At the PET-MAD-S 1.6+D3(BJ) (machine-learned potential) level, In4GeSb2Se (I-42m) shows a formation energy of -0.23 eV/atom.
At the DFT-r2SCAN level, LaAgMg4In (P4/mmm) shows a formation energy of -0.23 eV/atom.
According to DFT-PBEsol, SrCuPtGa2 (I-4m2) has a formation energy of -0.54 eV/atom.
At the DFT-HSE06 level, TiAuAg$_2$ (No. 139) (remark: doubtful: it relaxed to a cell whose proportions differ from the given one's by over 8%) shows a formation energy of -0.09 eV/atom.
At the DFT (LDA) level, Ga$_3$Al$_4$As$_7$ (No. 119) (remark: doubtful: it includes the strain energy of another functional's geometry) shows a formation energy of -0.40 eV/atom.
At the PET-OMAD-S (machine-learned potential) level, D022-TiGa$_3$ (No. 139) shows a formation energy of -0.43 eV/atom.
At the DFT-r2SCAN level, InAlB$_2$Sb$_2$P$_2$ (No. 25) shows a formation energy of 0.11 eV/atom.
According to DFT-r2SCAN, V$_6$PtGa (No. 200) has a formation energy of -0.38 eV/atom.
At the DFT-r2SCAN level, BiInSe$_2$ (No. 160) shows a formation energy of -0.41 eV/atom.
According to DFT (LDA), InAl4BiSb4 (Cm) (remark: doubtful: it includes the strain energy of another functional's geometry) has a formation energy of -0.09 eV/atom.
At the DFT-PBEsol level, ordered Hg$_{0.125}$Zn$_{0.875}$Te (No. 156) shows a formation energy of -0.36 eV/atom.
According to SevenNet-0 (machine-learned potential), Sb$_2$Te$_3$ (No. 43) has a formation energy of -0.09 eV/atom. Experimentally, Sb2Te3 (rhombohedral, R-3m) has a formation enthalpy of -56.5 kJ/mol (298 K).
According to DFT-r2SCAN, LiBaSF (No. 129) has a formation energy of -2.77 eV/atom.
At the DFT-r2SCAN level, Mg3Hg3Zn2O8 (P4mm) shows a formation energy of -1.46 eV/atom.
According to DFT (LDA), MoRhPt (No. 107) has a formation energy of -0.28 eV/atom.
At the PET-MAD-S 1.6+D3(BJ) (machine-learned potential) level, chalcopyrite AgAlTe$_2$ shows a formation energy of -0.41 eV/atom.